DFT results

Compound, Symmetry, Theory, Net moment [μB per atom]
Mn3NiP4O16, Pm, PBE+U, 0.5